DFT results

formula & space group & system & method & compression modulus [GPa] & measured \\
\hline
wurtzite AlSb & #186 & - & r2SCAN & 56 & AlSb (F-43m): bulk modulus 59 GPa (polycrystal, 298 K) \\
GeO₈Zr₃ & #65 & - & rigid-ion Morse (force field) & 265 & - \\
rock-salt HfN & Fm-3m & - & PBE & 270 & bulk modulus 260 GPa \\
BeCuN & #14 & - & PBEsol & 145 & - \\
Mo₃N₄Zr & #12 & - & PET-OMat-S (machine-learned potential) & 267 & - \\
In2YAlN4 & Cm & - & PBE & 128 & - \\
Li₂S & #225 & lattice parameters set to Li₂Se values & PBE+D3(BJ) & 24 & unstrained Li2S (Fm-3m): bulk modulus 52 GPa \\
Al₂GaN₄Sc & #10 & - & PBEsol & 237 & - \\
PdPtSi & #216 & - & PET-OMat-S (machine-learned potential) & 172 & - \\
TiMnO4 & Cmmm & - & PET-OMat-S (machine-learned potential) & 200 & - \\
ZnSiN2 & R3m & - & PBE & 166 & - \\
half-Heusler RuSbV & - & - & PBE & 163 & - \\